First-principles data

compound & space group & system & method & cutoff frequency for 50% of the phonon heat transport in 100 nm grains [cm⁻¹] & cutoff frequency for 90% of the phonon heat transport in 100 nm grains [cm⁻¹] \\
\hline
N2SSe2Y4 & C2/m, monoclinic & temperature: 600 K & r2SCAN & 79 & 221 \\
LaAsO3 & P21/c & at 600 K & r2SCAN & 55 & 245 \\
MnO5PV & P-1, triclinic & temperature: 300 K & r2SCAN+U & 91 & 245 \\
hafnium oxysulfide & P213, cubic & temperature: 600 K & r2SCAN & 73 & 171 \\
MnPdSe4Ti & Cm, monoclinic & temperature: 300 K & r2SCAN & 48 & 139 \\
Ba3OSe2 & C2/c, monoclinic & temperature: 300 K & r2SCAN+rVV10 & 35 & 271 \\
AlCoRuTi & F-43m, cubic & temperature: 600 K & r2SCAN & 158 & 280 \\
CaSiN2 & Pbca & at 300 K & r2SCAN & 90 & 495 \\